We ran r2SCAN+rVV10 on C12H9Br3N2Zn in P-1 and found that its mean Bader basin volume (N) is 13.8 Å³, its mean Bader basin volume (H) is 6.1 Å³, its mean Bader basin volume (Zn) is 12.9 Å³, its mean Bader basin volume (C) is 10.4 Å³ and its mean Bader basin volume (Br) is 38.6 Å³.
We ran DFT (r2SCAN) on CoPS in Pbca and found that its mean Bader basin volume (Co) is 9.7 Å³, its mean Bader basin volume (P) is 13.9 Å³ and its mean Bader basin volume (S) is 16.3 Å³.
When MnRh5Ga4 in P4/mmm is calculated with DFT (r2SCAN), the mean Bader basin volume (Mn) is 10.5 Å³, the mean Bader basin volume (Rh) is 16.5 Å³ and the mean Bader basin volume (Ga) is 10.8 Å³.
We ran DFT (r2SCAN) on Bi2Ir2O7 pyrochlore and found that its mean Bader basin volume (Bi) is 16.4 Å³, its mean Bader basin volume (Ir) is 12.8 Å³ and its mean Bader basin volume (O) is 11.4 Å³.
We ran DFT (r2SCAN) on Zr4Co3Si in Pm and found that its mean Bader basin volume (Zr) is 14.8 Å³, its mean Bader basin volume (Co) is 18.3 Å³ and its mean Bader basin volume (Si) is 20.9 Å³.
When RbKCdPb in Ama2 is calculated with DFT (r2SCAN), the mean Bader basin volume (Rb) is 34.1 Å³, the mean Bader basin volume (K) is 27.8 Å³, the mean Bader basin volume (Cd) is 42.0 Å³ and the mean Bader basin volume (Pb) is 60.1 Å³.
When La2MgRh4Bi3 in P-4m2 is calculated with DFT (r2SCAN), the mean Bader basin volume (La) is 23.3 Å³, the mean Bader basin volume (Mg) is 6.6 Å³, the mean Bader basin volume (Rh) is 23.9 Å³ and the mean Bader basin volume (Bi) is 25.5 Å³.
We ran DFT (r2SCAN) on ZrTaMo in Imma and found that its mean Bader basin volume (Zr) is 15.7 Å³, its mean Bader basin volume (Ta) is 20.4 Å³ and its mean Bader basin volume (Mo) is 21.5 Å³.